Calculated properties

| Formula | Space group | Functional | Result |
|---|---|---|---|
| L12 YPd₃ | Pm-3m | r2SCAN | rms atomic displacement of yttrium per Cartesian direction at 298 K 0.076 Å; rms atomic displacement of palladium per Cartesian direction at 298 K 0.082 Å |
| MgGaAlTe2Se2 | P1 | r2SCAN+rVV10 | rms atomic displacement of magnesium per Cartesian direction at 298 K 0.128 Å; rms atomic displacement of gallium per Cartesian direction at 298 K 0.112 Å; rms atomic displacement of aluminum per Cartesian direction at 298 K 0.115 Å; rms atomic displacement of tellurium per Cartesian direction at 298 K 0.114 Å; rms atomic displacement of selenium per Cartesian direction at 298 K 0.115 Å |
| La₃AlCrSe₇ | P1 | r2SCAN+rVV10 | rms atomic displacement of lanthanum per Cartesian direction at 298 K 0.101 Å; rms atomic displacement of aluminum per Cartesian direction at 298 K 0.099 Å; rms atomic displacement of chromium per Cartesian direction at 298 K 0.100 Å; rms atomic displacement of selenium per Cartesian direction at 298 K 0.103 Å |
| LaPdGa₆ | P4/mmm | r2SCAN | rms atomic displacement of lanthanum per Cartesian direction at 298 K 0.093 Å; rms atomic displacement of palladium per Cartesian direction at 298 K 0.092 Å; rms atomic displacement of gallium per Cartesian direction at 298 K 0.099 Å |
| α-CaAlF₅ | - | r2SCAN | rms atomic displacement of calcium per Cartesian direction at 298 K 0.081 Å; rms atomic displacement of aluminum per Cartesian direction at 298 K 0.075 Å; rms atomic displacement of fluorine per Cartesian direction at 298 K 0.123 Å |
| SrLaAuTe₃ | Pnma | r2SCAN+rVV10 | rms atomic displacement of strontium per Cartesian direction at 298 K 0.131 Å; rms atomic displacement of lanthanum per Cartesian direction at 298 K 0.106 Å; rms atomic displacement of gold per Cartesian direction at 298 K 0.176 Å; rms atomic displacement of tellurium per Cartesian direction at 298 K 0.114 Å |
| Y2MgSe4 | Fd-3m | r2SCAN+rVV10 | rms atomic displacement of yttrium per Cartesian direction at 298 K 0.104 Å; rms atomic displacement of magnesium per Cartesian direction at 298 K 0.111 Å; rms atomic displacement of selenium per Cartesian direction at 298 K 0.104 Å |
| gillespite-type CaCrSi₄O₁₀ | - | r2SCAN+U | rms atomic displacement of calcium per Cartesian direction at 298 K 0.091 Å; rms atomic displacement of chromium per Cartesian direction at 298 K 0.082 Å; rms atomic displacement of silicon per Cartesian direction at 298 K 0.076 Å; rms atomic displacement of oxygen per Cartesian direction at 298 K 0.116 Å |